K4MgAsP in R3m; PET-OMat-S (machine-learned potential); stiffness matrix element C44: 6.41 GPa; polycrystalline Poisson's ratio ν (Hill average): 0.265; aggregate compressional wave velocity VP: 3.797 km s⁻¹; isotropic aggregate VS: 2.149 km s⁻¹; Debye temperature from elastic constants: 210.7 K
polar orthorhombic ZrO2, +3% biaxial strain parallel to (010), zero out-of-plane strain; DFT (r2SCAN); hole effective mass (harmonic mean over directions): 2.230 m_0; energy relative to the unstrained structure: 24.64 meV/atom; mean in-plane stress (negative in compression): 10.16 GPa